Task: estimate the r2SCAN result for BaNbSbO6 [P-31c, no. 163].
Answer: in-plane (ab) hole effective mass 2.6 m_0 and hole effective mass along the c axis 2.0 m_0

Task: estimate the r2SCAN+rVV10 result for RbHoSe4 [P4/nbm, no. 125].
Answer: in-plane (ab) hole effective mass 0.30 m_0

Q: What does r2SCAN+rVV10 give for C15H12Br2N2 [P-1, no. 2]?
A: The hole effective mass along a direction 14° from [10−1] is 3.2 m_0, the hole effective mass along a direction 17° from [101] is 6.2 m_0 and the effective mass of holes at 7° to the ac-plane normal is 17 m_0.

Q: What does r2SCAN give for AcAl(PO4)2 [C2/m]?
A: The hole mass along the b-axis is 1.1 m_0 and the hole effective mass along [100] is 2.4 m_0.

Q: What does r2SCAN+rVV10 give for (N2H5)2(C6O4Cl2) [P2_1/c, no. 14]?
A: The hole mass along the b-axis is 3.3 m_0 and the hole effective mass at 6 degrees from the crystallographic a direction is 23 m_0.

Q: What does r2SCAN+rVV10 give for K2CeEr2S6 [C2/m, no. 12]?
A: The hole effective mass along [100] is 1.1 m_0, the hole mass along the b-axis is 1.5 m_0 and the effective mass of holes along c* is 7.5 m_0.

Q: What does r2SCAN+rVV10 give for C8H14CaCl2N6O4 [P-1, no. 2]?
A: The hole effective mass along a direction 19° from [1−11] is 26 m_0 and the hole effective mass along a direction 23° from [1−1−1] is 44 m_0.

Q: What does r2SCAN give for Cd3(BO3)2 [P-1]?
A: The hole effective mass along a direction 7° from [10−1] is 1.6 m_0, the hole effective mass along a direction 9° from [101] is 3.7 m_0 and the effective mass of holes at 8° to the ac-plane normal is 45 m_0.

Q: What does r2SCAN+rVV10 give for CsRbNaBi [P6_3mc, no. 186]?
A: The in-plane (ab) hole effective mass is 2.4 m_0 and the hole effective mass along the c axis is 2.2 m_0.

Task: estimate the r2SCAN+U result for AgCrMo2O8 [P-3m1, no. 164].
Answer: in-plane (ab) hole effective mass 5.9 m_0 and hole effective mass along the c axis 3.2 m_0

Q: What does r2SCAN give for moissanite-6H (SiC)?
A: The in-plane (ab) hole effective mass is 1.2 m_0 and the hole effective mass along the c axis is 1.3 m_0.
Measurements on it find a hole mass of 0.66 m_e (6H, in the basal plane) and a hole mass of 1.85 m_e (6H, along c).

Q: What does r2SCAN give for HoBi2O4Cl [P4/mmm, no. 123]?
A: The in-plane (ab) hole effective mass is 0.96 m_0 and the hole effective mass along the c axis is 1.3 m_0.